{"compound": "MgMnZrS4", "space_group": "Imma", "method": "r2SCAN+U", "remark": "without LO-TO splitting", "highest optical phonon frequency at Γ [cm⁻¹]": 371}
{"compound": "LaAsP4", "space_group": "P21/m", "method": "r2SCAN", "remark": "without LO-TO splitting", "highest optical phonon frequency at Γ [cm⁻¹]": 485}
{"compound": "CdGa4As4Se", "space_group": "R3m", "method": "r2SCAN with spin–orbit coupling", "remark": "The undoped crystal's own electrons and holes change the coefficient by 10 μV/K or more up to 10¹⁸ per cm³ at 900 K, and the second set's often at heavier doping and lower temperature too. Those values hang on the gap, and on giving electrons and holes the same relaxation time. r2SCAN usually makes a gap too narrow. HSE06 gives these bands a gap of 1.04 eV", "intrinsic σ/τ at 600 K [×10¹⁸ per Ω m s]": 0.0049, "intrinsic σ/τ at 900 K [×10¹⁸ per Ω m s]": 0.073}
{"compound": "TaVC2", "space_group": "R-3m", "method": "r2SCAN", "phonon contribution to the Helmholtz free energy (T = 50 K) [meV/atom]": 74, "phonon contribution to the Helmholtz free energy (T = 100 K) [meV/atom]": 73, "phonon contribution to the Helmholtz free energy (T = 200 K) [meV/atom]": 64, "phonon contribution to the Helmholtz free energy (T = 298 K) [meV/atom]": 49, "phonon contribution to the Helmholtz free energy (T = 600 K) [meV/atom]": -31, "phonon contribution to the Helmholtz free energy (T = 1000 K) [meV/atom]": -192}
{"compound": "TlIn3S5", "space_group": "C2/m", "system": "hole carriers", "method": "r2SCAN with spin–orbit coupling", "S at carrier concentration 1e+18 cm⁻³ and T = 600 K [uV/K]": 702, "S at carrier concentration 1e+19 cm⁻³ and T = 600 K [uV/K]": 504, "S at carrier concentration 1e+20 cm⁻³ and T = 600 K [uV/K]": 309, "S at carrier concentration 1e+21 cm⁻³ and T = 600 K [uV/K]": 143}
{"compound": "Ba2NdAlO5", "space_group": "P21", "method": "HSE06", "electronic dielectric constant": 3.53, "refractive index": 1.88, "birefringence δ": 0.049, "R (below Eg)": 0.093, "electronic polarisability [Å³ per formula unit]": 16.5}
{"compound": "FeSi-type RuSi", "space_group": "P213", "method": "r2SCAN", "mean CLTE (100 K) [ppm/°C]": 2.6, "mean CLTE (200 K) [ppm/°C]": 4.8, "mean CLTE (300 K) [ppm/°C]": 5.6, "mean CLTE (400 K) [ppm/°C]": 5.9, "mean CLTE (500 K) [ppm/°C]": 6.1, "mean CLTE (700 K) [ppm/°C]": 6.3}
{"compound": "LaTiO2N", "space_group": "I212121", "system": "hole carriers", "method": "r2SCAN with spin–orbit coupling", "S at carrier concentration 1e+18 cm⁻³ and T = 300 K [uV/K]": 611, "S at carrier concentration 1e+19 cm⁻³ and T = 300 K [uV/K]": 413, "S at carrier concentration 1e+20 cm⁻³ and T = 300 K [uV/K]": 219, "S at carrier concentration 1e+21 cm⁻³ and T = 300 K [uV/K]": 55}
{"compound": "PbCl2-type CaF2", "method": "r2SCAN", "compliance coefficient S11 (0 K) [1/TPa]": 8.34, "compliance coefficient S22 (0 K) [1/TPa]": 10.1, "compliance coefficient S33 (0 K) [1/TPa]": 8.43, "compliance coefficient S12 (0 K) [1/TPa]": -2.19, "compliance coefficient S13 (0 K) [1/TPa]": -2.41, "compliance coefficient S23 (0 K) [1/TPa]": -2.57}
{"compound": "NiFeV4O12", "space_group": "C2", "method": "r2SCAN+U and HSE06", "electronic dielectric constant": 4.20, "phonon contribution to the static permittivity": 4.62, "refractive index": 2.05, "birefringence δ": 0.056, "R (below Eg)": 0.118, "electronic polarisability [Å³ per formula unit]": 29.6}
{"compound": "D023 HfAl3", "method": "r2SCAN with spin–orbit coupling", "remark": "The undoped crystal's own electrons and holes change the coefficient by 10 μV/K or more up to 10²¹ per cm³ at 300 K, up to 10²¹ at 600 K and up to 10²¹ at 900 K, and the second set's often at heavier doping and lower temperature too. Those values, of which some even have their sign reversed, hang on the overlap, and on giving electrons and holes the same relaxation time", "intrinsic carrier density at 300 K [cm⁻³]": 4.5e+21, "intrinsic carrier density at 600 K [cm⁻³]": 4.5e+21, "intrinsic carrier density at 900 K [cm⁻³]": 4.5e+21}
{"compound": "Cd2Sb2O7", "space_group": "Fd-3m", "method": "r2SCAN", "E_above_hull [meV/atom]": 0.0, "cohesive energy of the solid [eV atom⁻¹]": 4.01, "crystallographic density Dx [g/cm^3]": 7.06, "formation enthalpy with spin-orbit coupling [eV atom⁻¹]": -1.538}